First-principles data

The hydrogen–fluorine complex (H_i–F_O) in monoclinic HfO2 [P2_1/c, no. 14] (oxygen site having 3 hafnium neighbours, mean distance 2.08 Å, excess of spin-up over spin-down worth 1 μB at charge +1 and 0 μB at charge 0, charge +1 relaxed to a metastable form) was studied in DD-r²SCAN (remark: one charge is never the lowest (negative U); one vibration describes it poorly; the host also self-traps holes; such values missed their lab check), where its PL FWHM (0 K, hole capture, initial charge 0) equals 0.55 eV.
A surface N atom (bonded to H and 2 Si; 3.5 Å below the adsorbate-free surface's top heavy atom) beside reacted MoF6 (split into F5Mo (on N) and F (on Si)) on amorphous Si3N4 with 4.3 NH2 and 4.3 NH per nm² (coverage 0.86 per nm²) was studied in r²SCAN ΔSCF on r²SCAN+rVV10 geometries (remark: its lab check passed, but had no case like this; one small patch, and a learned potential made the glass; the surface is metastable, as it has a lower form; other products may be lower), where its N 1s XPS peak position on a binding-energy scale zeroed at the adsorbate-free surface's vacuum level and calibrated with one measured line equals 401.89 eV, its N 1s chemical shift referenced to the substrate's own N 1s line equals 0.87 eV, its N 1s XPS shift due to initial-state effects, measured from the substrate's own peak equals 0.69 eV and its N 1s core-level shift from the substrate line (final-state part only) equals 0.18 eV.
Within DFT (r2SCAN), an arsenic-vacancy complex (V_Si–As_Si) in Si (in the most stable geometry along its diffusion pathway) (remark: this method missed its lab check) is found to have a charge-state -1 relaxation volume, Fermi level pinned to the valence band edge of -12.6 Å³ and a relaxation volume in charge state -1 with the Fermi level at the conduction band minimum of -9.7 Å³.
An O atom (neighbours Ga at 1.83 Å (which has 4 O), Zn at 1.91 Å (3 O), In at 2.14 Å (6 O)) in low-density a-InGaZnO4 (ρ = 5.24 g/cm³) (melt-quench model no. 3, without defects) was studied in LAK ΔSCF on r²SCAN geometries (remark: not checked against measurements; a learned potential made the glass), where its O 1s core-level shift (CLS) from the mean O binding energy in the pristine film equals 0.11 eV.
Within r²SCAN + SOC + Boltzmann transport with a constant relaxation time, Zr2PdSb3 [P-4m2, no. 115] (r2SCAN-relaxed structure) (remark: the same calculation in r2SCAN missed its lab check on Hall coefficients for a constant mean free path; a component's sign depends on the scattering that is assumed; so anisotropic that a polycrystal's value can lie far from the mean) is found to have a weak-field ordinary Hall coefficient at 295 K with the magnetic field along the a axis of 6.55 ×10⁻¹⁰ m³/C, an ordinary Hall coefficient R0 in the low-field limit (T = 295 K, H ∥ c, negative for electrons) of -0.602 ×10⁻¹⁰ m³/C and an ordinary Hall coefficient R0 in the weak-field limit at 295 K, averaged over directions (negative for electron-like carriers) of 4.17 ×10⁻¹⁰ m³/C.
ReOF4⁺ formation from gas-phase ReOF5 (e⁻ + ReOF5 → ReOF4⁺ + F + 2e⁻) was studied in r²SCAN-D4//ωB97X-D3(BJ) (remark: not checked against measurements), where its thermodynamic energy threshold E_thr at 0 K equals 13.32 eV.
Within transition-state theory on HSE06-D3(BJ)//r²SCAN+rVV10, the reaction PH3(g) + Cl* → PH2* + HCl(g) (exchange with a surface group; the two bonds swap partners) at a surface Ge atom next to Ge on Cl-terminated Si(001)-(2×1) (surface cell area 2.36 nm²) (remark: not checked against measurements) is found to have a log rate (base 10, s⁻¹ per free site) with the gas at 1 Torr as the initial state, at 400 °C of -1.1, a log rate (base 10, s⁻¹ per free site) with the gas at 1 Torr as the initial state, at 600 °C of -0.3, a log rate (base 10, s⁻¹ per free site) with the gas at 1 Torr as the initial state, at 800 °C of 0.3 and a log rate (base 10, s⁻¹ per free site) with the gas at 1 Torr as the initial state, at 1000 °C of 0.8.
the gas-phase dissociation TiCp2Me⁻ → TiCpMe + Cp⁻ was studied in ωB97M-V//ωB97X-D3(BJ) (remark: not checked against measurements), where its dissociation energy at 0 K equals 2.49 eV.
Within PBE0-D3(BJ)//ωB97X-D3(BJ), gaseous Ru(PhEt)(chd) (name: (1,3-cyclohexadiene)(ethylbenzene)ruthenium) (remark: not checked against measurements) is found to have a vertical ionization energy of 6.65 eV and an adiabatic ionization energy of 6.08 eV.
Within r²SCAN+rVV10//rev-vdW-DF2, Ru(acac)3* on Ru(0001) with 13.2 Al* per nm² (1.59 nm² cell, acac: acetylacetonate) (remark: the same calculation in rev-vdW-DF2 missed its lab check on clean surfaces; the search may have missed a lower arrangement of the layer; it binds differently on the clean surface) is found to have an adsorption energy relative to that on the clean surface (positive = destabilized) of 3.11 eV.
Within transition-state theory on rev-vdW-DF2//r²SCAN+rVV10, the reaction pyridine → C5H4N* + H* (by C-H scission) on clean Mo(110) (A = 1.12 nm², P = 10 Pa) (remark: this method missed its lab check on sticking probabilities) is found to have an Ea(from adsorbed state, 250 °C) in the Arrhenius rate law of 0.64 eV, a log10(k/s⁻¹) from the adsorbed state at 250 °C of 7.2, a log10 of the backward rate constant (s⁻¹) at 250 °C of 5.4 and a log10 of the reactive uptake coefficient at 250 °C of 0.0.
Within CCSD(T)//ωB97X-D3(BJ), cleavage of the GeBr2–Br bond in gas-phase GeBr3 (remark: not checked against measurements) is found to have a bond dissociation energy at 0 K of 1.42 eV.
Within scalar-relativistic LDA, an isolated pair of neutral Xe and Cs atoms (lowest electronic state found, relative to the separate atoms) (remark: not checked against measurements) is found to have an interaction energy at a separation of 0.35 Å of 10471.3 eV, an interaction energy at a separation of 0.4 Å of 7275.5 eV, an interaction energy at a separation of 0.45 Å of 5210.7 eV, an interaction energy at a separation of 0.5 Å of 3812.2 eV, an interaction energy at a separation of 0.6 Å of 2098.4 eV and an interaction energy at a separation of 0.7 Å of 1274.8 eV.
Within ωB97M(2)//PBE0-D3(BJ), the gas-phase reaction BiEt3 + NH3 → BiEt2(NH2) + C2H6 (remark: not checked against measurements; the barrier from the reactants' complex may be much higher) is found to have a single-step enthalpy of the transition state relative to separated reactants at 298 K of 188.4 kJ/mol.
Within rev-vdW-DF2, solid Ga(dmap)2Cl (P-1 phase, molecular solid, 2 formula units in each primitive cell) (remark: this method missed its lab check on differences between like compounds; this functional's sublimation energies depend on the pseudopotentials) is found to have a sublimation energy at 0 K without ZPE of 115.5 kJ/mol, a latent heat of sublimation at 298 K of 111.0 kJ/mol, an intermolecular cohesive energy (molecules fixed in their crystal conformation) of 117.8 kJ/mol and a molecular relaxation energy (gas-phase minimum minus isolated molecule at its crystal geometry) of -2.3 kJ/mol.
Within a collision-limit estimate on ωB97M(2)//PBE0-D3(BJ), the gas-phase reaction SiH3(NC4H8) → SiH3 + NC4H8 (NC4H8: pyrrolidino) (remark: not checked against measurements) is found to have a common logarithm of an upper bound on the high-pressure-limit rate constant in s⁻¹ at 200 °C of -22.8, a common logarithm of an upper bound on the high-pressure-limit rate constant in s⁻¹ at 300 °C of -15.5 and a common logarithm of an upper bound on the high-pressure-limit rate constant in s⁻¹ at 400 °C of -10.4.
W((CH3)3CN)2(N(CH3)2)2 adsorbed on W(110) was studied in r²SCAN+rVV10//rev-vdW-DF2 (remark: the same calculation in rev-vdW-DF2 missed its lab check), where its adsorbate binding energy (negative = attractive) equals -5.20 eV and its energy of formation from W(s), CH4(g), NH3(g) and H2(g) equals 6.41 eV.
Within harmonic transition-state theory on rev-vdW-DF2, the reaction Rh(C2H4)2(Cp)* → Rh(cyclo[CCHCHCHCH])(C2H4)2* + H* on Rh(111) precovered with 1.3 (Cp) per nm² (1.57 nm² surface supercell) (remark: this method missed its lab check on clean surfaces' barriers; any barrier to entering the layer is left out; may be too fast, as any rise to the separated fragments isn't counted) is found to have a log10 of the unblocked reaction probability per gas-surface encounter at 300 °C (no blocking by the layer) of 0.0.
the bromine–indium neutral-atom pair in isolation (lowest-lying state found, measured from the free-atom dissociation limit) was studied in scalar-relativistic CCSD(T) (remark: not checked against measurements), where its interaction energy at a separation of 1.6 Å equals 13.68 eV, its interaction energy at a separation of 1.8 Å equals 3.594 eV, its interaction energy at a separation of 2 Å equals -1.109 eV and its interaction energy at a separation of 2.2 Å equals -3.167 eV.
Within hybrid DFT (HSE06), an O vacancy in amorphous In-Ga-Zn oxide (In:Ga:Zn = 3:1:2) (mean over 4 sites with 1 In + 1 Ga + 2 Zn around the O site, Fermi level at the conduction band minimum, against ½O2) (remark: a learned potential made the glass; not checked against measurements; some of its traps are shallow in r2SCAN, and may ionise in a larger cell) is found to have an E^f (q = 0) of 3.58 eV.
gaseous Rh(N2) (name: (dinitrogen)rhodium) was studied in ωB97M-V//ωB97X-D3(BJ) (remark: not checked against measurements; unsure, as CCSD(T) disagrees), where its adiabatic electron affinity equals 0.45 eV and its vertical detachment energy (VDE) of the anion equals 0.63 eV.
Within B2GP-PLYP-D3(BJ)//ωB97X-D3(BJ), the dissociative (e,2e) reaction of gas-phase GeBrI leading to neutral GeBr and the I⁺ ion (remark: not checked against measurements) is found to have a thermodynamic energy threshold E_thr at 0 K of 13.04 eV.
Within ωB97M-V/C-PCM//B3LYP-D4, Y–O bond cleavage in Y(OH)F(H2O)-OY(OH)2(H2O) (a cluster model of Y2O3) by HF in aqueous solution (with 3 extra explicit water molecules and 1 M etchant, route where the new group first attaches to the metal) (remark: this method missed its lab check; in ωB97M-V/SMD it lies below a neighboring minimum, so is no barrier from that side; includes the metal's uptake of water; the metal may hold too few waters; forms with a further bridge, which can be much lower, were left out) is found to have a ΔG(separated reactants → TS2) at 25 °C with 2 H transfers in TS2 of -122.0 kJ/mol.
the surface reaction IrF6* + AlH2* ⟶ IrF5* + AlH2F* on the Al/Ir-terminated IrAl(110) slab was studied in rev-vdW-DF2 (remark: this method puts whole depositions too far uphill; the surface itself rearranges; a bond is so stretched that an adsorbate may be little more than its pieces), where its ΔE of reaction with adsorbates at infinite separation equals -3.48 eV.
Within HISS, an N dangling bond (backed by two Si) near the interface of Si3N4 on the polar faces of GaN (5.5 Å into the amorphous Si3N4 from interface 1, the Ga face, (0001), of GaN against Si3N4, total charge 0, reaction: N• + H2 → N-H + H) (remark: one path at one site in one model; an end point may not be fully relaxed; more than one step, with one saddle converged; the path dips below its end; not checked against measurements) is found to have an Ea,rev of 1.16 eV.
the reaction TiCl2* → TiCl* + Cl* on Al-terminated Al3Ti(110) was studied in rev-vdW-DF2, where its breaking Ti-Cl bond distance at the TS equals 3.15 Å, its magnitude of the imaginary vibrational wavenumber at the saddle point, slab kept rigid equals 88 1/cm, its net Bader charge of the adsorbate at the transition state equals -0.38 e and its ZPE correction to the forward barrier equals -0.01 eV.
The recoil ejection of OH from the surface of amorphous SiO2 (1.4 free OH nm⁻²) (OH recoiling as a unit along the outward normal, bound to the surface by 1 O–Si bond, its O initially 0.11 Å below the uppermost atom, 1.45 nm² supercell at 0 K) was studied in r²SCAN molecular dynamics (remark: not checked against measurements; a learned potential made the glass; the threshold for a recoil of one of its atoms alone could be quite different), where its Eth for recoil ejection equals 7.83 eV and its recoil-threshold to frozen-atom-removal energy ratio equals 1.34.
The V_Ti–F complex in TiAlN2 [I4_1/amd, no. 141] (F next to 2 Ti and 5 N and 1 Al, one Al atom moved from its own site to a site of Ti, including the vacancy's formation, F taken from HF with release of H2, removed Ti referred to the pure element) was studied in r²SCAN+rVV10 on rescaled r²SCAN geometries (remark: not checked against measurements), where its solution energy E_sol excluding zero-point energy equals 5.45 eV and its E_sol incl. r2SCAN ZPE equals 5.41 eV.
Within binary-encounter-Bethe (BEB) theory on Hartree-Fock orbitals with an ωB97M-V threshold, gaseous LaMe3 (name: trimethyllanthanum) (remark: not checked against measurements; Hartree-Fock's electronic state may differ from DFT's) is found to have a total ionisation cross section σ_ion for 70 eV electrons of 16.9 Å², a total ionisation cross section σ_ion for 100 eV electrons of 16.0 Å², a total ionisation cross section σ_ion for 200 eV electrons of 12.2 Å², a total ionisation cross section σ_ion for 500 eV electrons of 6.90 Å² and a total ionisation cross section σ_ion for 1000 eV electrons of 4.12 Å².
MoO2Cl2 adsorbed on a full inhibitor layer of butylphosphonic acid (bound by BuPO3H2 + OH* → PC4H10O3* + H2O; 3.4 per nm²) on amorphous TiO2 surface with an OH density of 4.1 nm⁻² (1.46 nm² surface unit cell) was studied in HSE06-D3(BJ)//r²SCAN+rVV10 (remark: not checked against measurements; one patch of a glass that a learned potential made), where its E_ads of the molecule (negative = bound) equals -0.75 eV.
gaseous SnCl2I2 (name: dichlorodiiodotin) was studied in B2GP-PLYP-D3(BJ)//ωB97X-D3(BJ) (remark: not checked against measurements; probably a little low, as the bonds to iodine come out too short), where its EA_v equals 1.62 eV and its vertical detachment energy (VDE) of the anion equals 3.35 eV.
loss of one F atom from adsorbed SiF3 to the surface, forming SiF2* and F*, on Si-terminated TaSi2(10-12) was studied in harmonic transition-state theory on optB88-vdW//rev-vdW-DF2 (remark: the same calculation in rev-vdW-DF2 missed its lab check on barriers; a lower minimum than the products' lies just after the saddle), where its log10 of the backward rate constant in site⁻¹ s⁻¹ at 300 °C and unit coverages equals 13.1.